interstitial Si near the interface of Si4O5N2 on Si(001), 4.4 Å into the amorphous Si4O5N2 from interface 1, bonded to 1 N + 1 O at charge +2, bonded to 1 H + 1 N + 1 O + 1 Si at charge 0 by DFT (r2SCAN) (remark: one site in one model; one charge is only metastable; the same calculation in HSE06 missed its lab check) => transition level above valence band of Si (+2/+1) -0.66 eV
a-La₂Si₂O₇, reaction La-O + H2 → La-H + H-O of one molecule with one La-O bond, attack at the La of one LaO8 unit, on a typical 2.53 Å bond whose leaving O is shared by 4 La at 93°, 103° and 111° to it by transition-state theory on r2SCAN+rVV10 (remark: not checked against measurements; a learned potential made the glass; other bonds change too; may be several orders of magnitude too high; the search is unsure in glasses with a metal; counted from a lower form of the glass; no tunnelling or back reaction) => log10 of the rate per bond in s⁻¹ (in equilibrium with the gas at 1 bar, 25 °C) -30.6
HfZrO4 (Pc), C on O's site next to Y on Zr's site, polar orthorhombic phase, Hf and Zr in alternate (001) planes, charge +2, spin 1/2, on the O site with 2 Hf and 2 Zr at a mean 2.19 Å, about C1 symmetry by DD-PBE0 on HSE06 geometries => net spin on all the C atoms 0.56 electrons, net spin on all the Hf atoms 0.09 electrons, net spin on all the O atoms 0.27 electrons, net spin on all the Y atoms 0.00 electrons, net spin on all the Zr atoms 0.08 electrons
zinc blende AlAs, substitutional hydrogen impurity at the arsenic site, neutral, H relaxed off-center, resembling a vacancy-interstitial pair by PBEsol (partly with r2SCAN force constants) + T-matrix (remark: not checked against measurements) => lowest resonant phonon-scattering frequency (sharp or broad, from the scattering phase shifts) 4.2 THz
chd* → cyclo[CH₂CHCHCHCHCH]* + H* on Mo(110) with 2.7 CH₂CHCH₂ nm⁻² preadsorbed, 1.12 nm² cell, chd: 1,3-cyclohexadiene by harmonic transition-state theory on r2SCAN+rVV10//rev-vdW-DF2 (remark: the same calculation in rev-vdW-DF2 missed its lab check on clean surfaces' barriers; the layer rearranges into a higher form than its reference, and a lower one may exist; may be too fast, as any rise to the separated fragments isn't counted) => log10 of the forward rate constant in s⁻¹ (200 °C) 12.8, log10 of the forward rate constant in s⁻¹ (300 °C) 12.9, log10 of the forward rate constant in s⁻¹ (400 °C) 12.9
bare Co(0001), N atom (bonded to N) of intact adsorbed N2, coverage 1.19 per nm² by PBEsol ΔSCF on r2SCAN+rVV10 geometries (remark: not checked against measurements) => core-level N 1s binding-energy shift (relative to N bonded to N in gaseous N2, after adding the adsorbate-free surface's work function) -5.97 eV
gallium vacancy near the interface of Al₂SiO₅ with the (0001) surface of GaN, 1.5 Å into GaN from interface 2, N-face GaN (000-1) / Al₂SiO₅, 4-fold N coordination by hybrid DFT (HSE06) (remark: one site in one model; the defect moves or rebonds away from this site; this method missed its lab check) => isotropic N-14 hyperfine coupling of the atom with the most spin (charge state +2) 50.5 MHz
Ge (Fd-3m, no. 227), B_i at the 90° Shockley partial, Burgers vector 1/6⟨112⟩, line along ⟨110⟩, glide plane (111), core structure: glide set, with the double-period reconstruction, one defect per 16.1 Å of line by HSE06 on r2SCAN geometries (remark: the same calculation in r2SCAN missed its lab check in Si; the core shifts or is rebuilt, so it depends on the defects' spacing; an electronic state is unsure) => binding energy to the dislocation (positive if they attract, Fermi level 0.04 eV above the valence band) 1.97 eV, binding energy to the dislocation (positive if they attract, Fermi level 0.61 eV above the valence band) 2.76 eV
ferroelectric LiTaO3 (R3c), Cu on Ta's site by hybrid DFT (HSE06) (remark: a further charge may be stable; the carriers may be the host's own; a charge may not be stable; this method missed its lab check) => highest stable charge 4 e
adsorbate-free rutile SnO₂(110), etch step *OH + *OH → *O + H2O(g) (H2O forming from OH and a neighbouring OH; once the site has reacted with 2 HF), 1.29 nm² surface cell by transition-state theory on RPBE//r2SCAN+rVV10 (remark: not checked against measurements; sensitive to the slab's thickness; the initial surface may have a lower form; the products lie above the transition state) => log10 of the rate constant of crossing the barrier in s⁻¹ (25 °C) -19.6, log10 of the rate constant of crossing the barrier in s⁻¹ (250 °C) -5.4, log10 of the rate constant of crossing the barrier in s⁻¹ (600 °C) 2.2
α-cristobalite SiO2(101) with 4.9 single silanols per nm², reaction O-H* + SiCl4 + NMe3 → O-SiCl3* + NMe3·HCl (first ligand exchange), 1.63 nm² cell by transition-state theory on rev-vdW-DF2//r2SCAN+rVV10 (remark: r2SCAN+rVV10 missed its lab check on barriers; a lower path may exist) => log10 of the rate constant of crossing the barrier in s⁻¹ (from the adsorbed state, 100 °C) 1.6, log10 of the rate constant of crossing the barrier in s⁻¹ (from the adsorbed state, 200 °C) 3.6, log10 of the rate constant of crossing the barrier in s⁻¹ (from the adsorbed state, 300 °C) 4.9, log10 of the rate constant of crossing the barrier in s⁻¹ (from the adsorbed state, 400 °C) 5.9
ZrN (Fm-3m, no. 225), free-standing (100) nanofilm (thickness 2.29 nm), 10-layer slab by RPBE on rescaled r2SCAN geometries => density of states at the Fermi level 0.351 states/(eV atom)
gas-phase dissociative electron attachment e⁻ + Cu(NEt2) → Cu⁻ + NEt2 by CCSD(T)//ωB97X-D3(BJ) (remark: not checked against measurements) => thermochemical threshold energy at 0 K 1.01 eV
amorphous Ga-Zn mixed oxide with a molar Ga-to-Zn ratio of 5:1, O atom (neighbours Ga at 1.84 Å (which has 4 O), Ga at 1.86 Å (4 O), Ga at 2.16 Å (5 O), Zn at 2.29 Å (5 O)), undefected host, quenched structure no. 2, broadening width 1 eV, energies corrected to reproduce the experimental peak in ZnO by r2SCAN with half a core hole (remark: such values missed their lab check; a learned potential made the glass) => onset of the O K-edge absorption (where the cross-section reaches 0.25 Mb) 533.03 eV, centroid of the O K-edge absorption (over 528 to 548 eV) 539.01 eV, peak energy of the O K-edge absorption (1st of 2 peaks) 535.8 eV, peak energy of the O K-edge absorption (2nd of 2 peaks) 537.0 eV
polar orthorhombic (Pca21) HfO₂ with Sc on 3.12% of the cation sites and V on 3.12% of the cation sites, fully relaxed Hf₃₀ScVO₆₄ supercell, one special quasi-random structure by r2SCAN+rVV10 (remark: not checked against measurements) => lattice constant a 5.241 Å, lattice constant b 5.008 Å, lattice constant c 5.039 Å
a shorted capacitor of polar (Pca21) Hf0.5Zr0.5O2 (111) between Rh(111) electrodes, 6 cation planes thick, ordered alloy, fcc Rh strained to fit the film, abrupt single-domain model, polarization counted from cubic fluorite, with 1/2 O added for each outermost cation at its top interface by TASK on r2SCAN+rVV10 geometries (remark: not checked against measurements; such voltages were far off in lab checks, mostly with the wrong sign) => built-in voltage (top electron barrier minus bottom, at zero displacement field) 0.58 V